orthorhombic PrV2O6(IO3) [Pbcm] | r²SCAN | EFG V_zz (I) -53.2 ×10²¹ V/m² | η_Q(I) 0.09 | magnitude of e²qQ/h at the I site 885 MHz | highest ν_NQR(I) 265 MHz
Cu5Al [Cmmm] | r²SCAN | EFG V_zz (Al) 0.14 ×10²¹ V/m² | η_Q(Al) 0.47 | magnitude of e²qQ/h at the Al site 0.485 MHz | highest ν_NQR(Al) 0.140 MHz
Mg2Pt9Bi [P4/mmm] | r²SCAN | EFG V_zz (Mg) -0.12 ×10²¹ V/m² | η_Q(Mg) 0.00 | magnitude of e²qQ/h at the Mg site 0.567 MHz | highest ν_NQR(Mg) 0.170 MHz | EFG V_zz (Bi) 19.9 ×10²¹ V/m² | η_Q(Bi) 0.00
Rb2CeAcSe4 [P2/m] | r²SCAN+rVV10 | EFG V_zz (Ac) 12.0 ×10²¹ V/m² | η_Q(Ac) 0.32
LiCu2Se2 [P-3m1] | r²SCAN | EFG V_zz (Li) 0.00 ×10²¹ V/m² | EFG V_zz (Cu) 0.55 ×10²¹ V/m² | η_Q(Cu) 0.00 | magnitude of e²qQ/h at the Cu site 2.94 MHz | highest ν_NQR(Cu) 1.47 MHz | EFG V_zz (Se) -2.81 ×10²¹ V/m²
monoclinic In6I3BrCl2 [C2/m] | r²SCAN+rVV10 | EFG V_zz (Br) 15.0 ×10²¹ V/m² | η_Q(Br) 0.16 | magnitude of e²qQ/h at the Br site 112 MHz | highest ν_NQR(Br) 56.3 MHz | EFG V_zz (Cl) -2.73 ×10²¹ V/m² | η_Q(Cl) 0.85
tetragonal LaPt2GeSi [P4/nmm] | r²SCAN | EFG V_zz (La) 5.84 ×10²¹ V/m² | η_Q(La) 0.00 | magnitude of e²qQ/h at the La site 29.1 MHz | highest ν_NQR(La) 6.24 MHz | EFG V_zz (Ge) -8.08 ×10²¹ V/m² | η_Q(Ge) 0.00
monoclinic Sr4RhAg2 [C2/m] | r²SCAN | EFG V_zz (Rh) -3.74 ×10²¹ V/m² | η_Q(Rh) 0.02 | EFG V_zz (Ag) 4.48 ×10²¹ V/m² | η_Q(Ag) 0.07
trigonal ordered LaNi2In0.5Al0.5 [P-3m1] | r²SCAN | EFG V_zz (La) -6.39 ×10²¹ V/m² | η_Q(La) 0.00 | magnitude of e²qQ/h at the La site 31.8 MHz | highest ν_NQR(La) 6.82 MHz | EFG V_zz (In) 21.0 ×10²¹ V/m² | η_Q(In) 0.00
monoclinic MnPt8Zn2 [C2/m] | r²SCAN | EFG V_zz (Mn) -0.95 ×10²¹ V/m² | η_Q(Mn) 0.92 | magnitude of e²qQ/h at the Mn site 7.59 MHz | highest ν_NQR(Mn) 2.03 MHz | EFG V_zz (Zn) -2.32 ×10²¹ V/m² | η_Q(Zn) 0.09
monoclinic Ta2TeSe2 [P21/m] | r²SCAN | EFG V_zz (Te) -3.62 ×10²¹ V/m² | η_Q(Te) 0.76
rhombohedral Ba8RhP3Br4 [R-3m] | r²SCAN+rVV10 | EFG V_zz (Rh) -0.41 ×10²¹ V/m² | η_Q(Rh) 0.00 | EFG V_zz (P) 1.53 ×10²¹ V/m² | η_Q(P) 0.07